DFT results

[PW6B95-D3(BJ)//ωB97X-D3(BJ)] reactant complex of the gas-phase abstraction NbH3Cp2 + CH3 → NbH2Cp2 + CH4, 2S+1 = 2 (remark: not checked against measurements): enthalpy change from the free reactants at 298 K = -7.2 kJ/mol
[PW6B95-D3(BJ)//ωB97X-D3(BJ)] intermediate formed when TaF5 undergoes gas-phase ligand exchange with In(CH3)3 to yield Ta(CH3)F4 and In(CH3)2F, singlet, with both the reactant and the product bonds (remark: not checked against measurements): enthalpy change from the free reactants at 298 K = -71.5 kJ/mol
[ωB97M-V//ωB97X-D3(BJ)] exit-channel complex of the gas-phase HfH3Cl + SiH4 → HfH4 + SiH3Cl ligand exchange, singlet state (remark: not checked against measurements): enthalpy change from the free reactants at 298 K = 98.8 kJ/mol
[ωB97M-V//ωB97X-D3(BJ)] reactant complex of the gas-phase oxidative addition Rh(EtCp)(CO) + H2S → RhH(EtCp)(SH)(CO), singlet state (remark: not checked against measurements): enthalpy change from the free reactants at 298 K = -122.5 kJ/mol
[r2SCAN-D4//ωB97X-D3(BJ)] product complex (PC) for AlHCl2 + H2 → AlH2Cl + HCl (protolysis, gas phase), singlet state (remark: not checked against measurements): enthalpy change from the free reactants at 298 K = 122.0 kJ/mol
[ωB97M-V//ωB97X-D3(BJ)] reactant-side complex (gas-phase protolysis, HfCl3F + HF → HfCl2F2 + HCl), singlet state (remark: not checked against measurements): enthalpy change from the free reactants at 298 K = -33.0 kJ/mol
[PW6B95-D3(BJ)//ωB97X-D3(BJ)] reactant complex of the gas-phase ligand exchange WH2Cp2 + Al(C2H5)3 → WH(C2H5)Cp2 + AlH(C2H5)2, singlet state (remark: not checked against measurements): enthalpy change from the free reactants at 298 K = -90.3 kJ/mol
[r2SCAN-D4//ωB97X-D3(BJ)] product complex (PC) for the silylation In(CH3)3(g) + Si2Cl6(g) → In(SiCl3)(CH3)2(g) + SiCl3CH3(g), singlet state (remark: not checked against measurements): enthalpy change from the free reactants at 298 K = -108.2 kJ/mol
[r2SCAN-D4//ωB97X-D3(BJ)] the reactant complex of the gas-phase protolysis TiBr4 + CH3CH2OH → Ti(CH3CH2O)Br3 + HBr, singlet (remark: not checked against measurements): enthalpy change from the free reactants at 298 K = -46.4 kJ/mol
[r2SCAN-D4//ωB97X-D3(BJ)] gas-phase reactant complex of Sn(N(CH3)2)4 + HCOOH -> Sn(N(CH3)2)3(HCOO) + HN(CH3)2 (protolysis), singlet state (remark: not checked against measurements): enthalpy change from the free reactants at 298 K = -57.8 kJ/mol
[ωB97M-V//ωB97X-D3(BJ)] reactant complex of the gas-phase protolysis Co(EtCp)2 + HCOOH → Co(EtCp)(HCOO) + EtCpH, doublet; EtCpH: 1-ethylcyclopentadiene (remark: not checked against measurements): enthalpy change from the free reactants at 298 K = -25.7 kJ/mol
[PBE0-D3(BJ)//ωB97X-D3(BJ)] the reactant complex of the gas-phase protolysis MoBr4 + H2O2 → Mo(OOH)Br3 + HBr, triplet (remark: not checked against measurements): enthalpy change from the free reactants at 298 K = -51.3 kJ/mol
[PBE0-D3(BJ)//ωB97X-D3(BJ)] product complex of the gas-phase reaction Si(CH3)2(N(CH3)2)2 + Si(OH)3(Si(OH)3) → Si(CH3)2(N(CH3)2)(Si(OH)3) + Si(OH)3(N(CH3)2), singlet; second reactant: a molecular model of an oxygen vacancy, which is an Si-Si bond; surface modeled: silica (remark: not checked against measurements): enthalpy change from the free reactants at 298 K = -93.6 kJ/mol
[PW6B95-D3(BJ)//ωB97X-D3(BJ)] product complex of the gas-phase reaction Hf(CH3O)(MeCp)2(CH3) + HOSiH2OSiH2OH → Hf(OSiH2OSiH2OH)(MeCp)2(CH3) + CH3OH, singlet; path: proton relay through the neighboring OH; second reactant: a molecular model of a pair of neighbouring silanols; surface modeled: silica (remark: not checked against measurements): enthalpy change from the free reactants at 298 K = -71.0 kJ/mol
[PW6B95-D3(BJ)//ωB97X-D3(BJ)] reactant complex of the gas-phase protolysis Pt(MeCp)(CH3)2(OH) + H2O → Pt(MeCp)(CH3)(OH)2 + CH4, singlet state (remark: not checked against measurements): enthalpy change from the free reactants at 298 K = -38.8 kJ/mol
[ωB97M-V//ωB97X-D3(BJ)] gas-phase O + AlH(CH3)2 abstraction product complex before dissociation into AlH(CH2)(CH3) and OH, on the triplet surface (remark: not checked against measurements): enthalpy change from the free reactants at 298 K = -226.6 kJ/mol